## amorphous InGaZnO₄ with 6.9 OH groups/nm², surface O atom (bonded to H and In, and to Hf of the adsorbate; 0.2 Å above the adsorbate-free surface's top heavy atom) beside the adsorbed product of the step O-HfCl3* + H2O → O-HfCl2(OH)* + HCl (earlier: HfCl4 binds at O-H and loses Cl as HCl), adsorption density 0.86 nm⁻²
r2SCAN+rVV10 results
remark: one small patch, and a learned potential made the glass; the surface is metastable, as it has a lower form; the product may have lower forms
bond length O-H: 0.96 Å
bond length O-In: 2.11 Å
bond length O-Hf (to the adsorbate): 2.16 Å